Calculated properties

GaEt3 adsorbed on hydroxylated wurtzite ZnO(10-10), with 3.0 terminal OH, 3.0 bridging OH and 3.0 H2O per nm², coverage 0.75 × 10¹⁴ cm⁻², molecular state | HSE06-D3//r²SCAN+rVV10 (remark: not checked against measurements) | adsorbate binding energy Eb (more negative = stronger binding): -1.18 eV
atomic H adsorbed on a free monolayer of MoS2, with one top S in 16 missing, coverage 0.72 per nm² | RPBE-D3//r²SCAN+rVV10 (remark: not checked against measurements) | adsorbate binding energy Eb (more negative = stronger binding): -2.51 eV | adsorption energy relative to ½ H2: -0.23 eV
SiH(NMe2)3 adsorbed on bare NiAl(110), coverage 1.08 per nm², intact | r²SCAN+rVV10 (remark: this method missed its lab check; at best metastable, as a reacted form is lower in r2SCAN+rVV10) | adsorbate binding energy Eb (more negative = stronger binding): -1.08 eV
C2H2 adsorbed on Si-terminated C49-TiSi2(021) (axes a < c < b) | optB88-vdW//rev-vdW-DF2 (remark: the same calculation in rev-vdW-DF2 missed its lab check) | adsorption energy ΔE_ads (exothermic negative): -2.34 eV | formation energy relative to CH4(g) and H2(g): 2.09 eV
PH3 adsorbed on bare β-Ga2O3(010), coverage 0.73 per nm², intact | RPBE-D3//r²SCAN+rVV10 (remark: not checked against measurements; the surface is metastable, as it has a lower form) | adsorbate binding energy Eb (more negative = stronger binding): -1.03 eV
NiCp2 adsorbed on bare TiN(100), coverage 0.86 per nm², intact | rev-vdW-DF2 (remark: the same calculation in r2SCAN+rVV10 missed its lab check; at best metastable, as a reacted form is lower in r2SCAN+rVV10) | adsorbate binding energy Eb (more negative = stronger binding): -0.84 eV
SiBr3Cl adsorbed on Si-terminated ZrSi2(021) (axes c < a < b) | RPBE//rev-vdW-DF2 (remark: the same calculation in rev-vdW-DF2 missed its lab check) | adsorption energy ΔE_ads (exothermic negative): 0.35 eV | formation energy with HCl(g), SiH4(g), HBr(g) and H2(g) as reference species: -2.30 eV
Ti(OMe)4 adsorbed on bare NiSi(010), in the setting Pnma, whose b is the shortest axis, coverage 0.89 per nm², intact | vdW-DF2 (remark: not checked against measurements; partly dissociated, with a bond stretched by over 18%; the thin slab distorts; counts from the monomer, though the vapour can be largely dimers; the surface is metastable, as it has a lower form) | adsorbate binding energy Eb (more negative = stronger binding): -1.71 eV
H2S adsorption complex on an isolated two-dimensional WS2 single layer, coverage 0.72 × 10¹⁴ cm⁻², molecular state | rev-vdW-DF2//r²SCAN+rVV10 (remark: not checked against measurements) | adsorbate binding energy Eb (more negative = stronger binding): -0.17 eV
W(NtBu)2(NMe2)2 adsorbed on bare Ge(100), with buckled dimers (p(2×2)), coverage 0.39 × 10¹⁴ cm⁻², molecular state | rev-vdW-DF2//r²SCAN+rVV10 (remark: the same calculation in r2SCAN+rVV10 missed its lab check) | adsorbate binding energy Eb (more negative = stronger binding): -1.76 eV
Si3H8 adsorbed on Ru/Si-terminated CsCl-type RuSi(110) precovered with 1.2 dmbd per nm², 1.7 nm² cell, dmbd: 2,3-dimethylbutadiene | rev-vdW-DF2 (remark: this method missed its lab check on clean surfaces; an adsorbate has partly split; it may split as it lands) | adsorption energy ΔE_ads (exothermic negative): -3.70 eV
F adatom on the Al-terminated (100) surface of RuAl | rev-vdW-DF2 (remark: this method missed its lab check) | adsorption energy ΔE_ads (exothermic negative): -5.93 eV | formation energy relative to HF(g) and H2(g): -2.04 eV
Ru(PhEt)(chd) adsorbed on Ru(10-15), PhEt: ethylbenzene, chd: 1,3-cyclohexadiene | RPBE//rev-vdW-DF2 (remark: the same calculation in rev-vdW-DF2 missed its lab check; a bond is so stretched that an adsorbate may be little more than its pieces; some starts fell apart, so it may be short-lived) | adsorption energy ΔE_ads (exothermic negative): -2.42 eV | ΔEf (vs. Ru(s), CH4(g), H2(g)): 14.45 eV
Rh(CH2CHCH2)3 adsorbed on Si-terminated MnP-type RhSi(011) (axes b < a < c) | RPBE//rev-vdW-DF2 (remark: the same calculation in rev-vdW-DF2 missed its lab check) | adsorption energy ΔE_ads (exothermic negative): -0.20 eV | ΔEf (vs. Rh(s), CH4(g), H2(g)): 11.30 eV
HCl adsorbate on NH2/NH-terminated β-Si3N4(10-10) (4.5 NH2 nm⁻², 4.5 NH nm⁻²), coverage 0.76 × 10¹⁴ cm⁻², molecular state | CCSD(T)-corrected RPA+rSE//r²SCAN+rVV10 (remark: not checked against measurements; at best metastable, as a reacted form is lower in r2SCAN+rVV10) | adsorbate binding energy Eb (more negative = stronger binding): -0.19 eV
Hf(NMe2)4 adsorbed on hydroxylated monoclinic HfO2(-111), with 2.3 terminal OH, 2.3 bridging OH and 2.3 H2O per nm², coverage 0.76 × 10¹⁴ cm⁻², molecular state | ωB97M-V//r²SCAN+rVV10 (remark: not checked against measurements; at best metastable, as a reacted form is lower in r2SCAN+rVV10; a bond of the surface opens) | adsorbate binding energy Eb (more negative = stronger binding): -1.85 eV
AlMe2Cl adsorbed on hydroxylated bixbyite In2O3(111), with 3.4 bridging OH per nm², coverage 0.56 × 10¹⁴ cm⁻², molecular state | rev-vdW-DF2//r²SCAN+rVV10 (remark: not checked against measurements; counts from the monomer, though the vapour can be largely dimers; at best metastable, as a reacted form is lower in r2SCAN+rVV10) | adsorbate binding energy Eb (more negative = stronger binding): -2.28 eV
acetylacetone (enol) adsorbed on Si(100)-(2×1), with one Cl on each dimer atom, coverage 0.85 × 10¹⁴ cm⁻², molecular state | RPA@PBEsol//r²SCAN+rVV10 (remark: not checked against measurements) | adsorbate binding energy Eb (more negative = stronger binding): -0.32 eV
Mo(N(CH3)2)4 adsorbed on Mo(110) precovered with 3.4 C2H5 per nm², lateral cell area: 1.75 nm² | rev-vdW-DF2 (remark: this method missed its lab check on clean surfaces) | adsorption energy ΔE_ads (exothermic negative): -2.35 eV
Mo(CO)6 on an amorphous SiO2 surface with an Si-CH3 density of 4.1 nm⁻², coverage 0.69 × 10¹⁴ cm⁻², molecular state | RPA+rSE@PBEsol//r²SCAN+rVV10 (remark: not checked against measurements; one small patch, and a learned potential made the glass) | adsorbate binding energy Eb (more negative = stronger binding): -0.53 eV
octafluorocyclobutane adsorbed on Si0.5Ge0.5(100), with OH on each dimer's Si and H on its Ge, on alternate sides of the row, coverage 0.82 × 10¹⁴ cm⁻², molecular state | RPBE-D3//r²SCAN+rVV10 (remark: not checked against measurements; one random arrangement of the alloy) | adsorbate binding energy Eb (more negative = stronger binding): -0.22 eV
atomic N adsorbed on hydroxylated hexagonal La2O3(0001), with 10.0 OH per nm², adsorbate density 0.83 nm^-2 | ωB97M-V//r²SCAN+rVV10 (remark: not checked against measurements; one of several forms of this termination; the surface is metastable, as it has a lower form; a bond of the surface opens) | adsorbate binding energy Eb (more negative = stronger binding): -1.78 eV | adsorption energy relative to ½ N2: 3.23 eV
atomic Cl on Cl-precovered Rh(111) (7.0 Cl/nm²), lateral cell area: 1.01 nm² | r²SCAN+rVV10//rev-vdW-DF2 (remark: the same calculation in rev-vdW-DF2 missed its lab check on clean surfaces; the slab's lower magnetic state isn't used) | adsorption energy ΔE_ads (exothermic negative): -2.62 eV | ΔE_ads relative to the clean surface (positive = weaker adsorption): 1.19 eV
N(CH3)3 on Al-terminated gamma-TiAl(110) | RPBE//rev-vdW-DF2 (remark: the same calculation in rev-vdW-DF2 missed its lab check) | adsorption energy ΔE_ads (exothermic negative): -0.32 eV | formation energy (gas-phase references: CH4, NH3, H2): 2.85 eV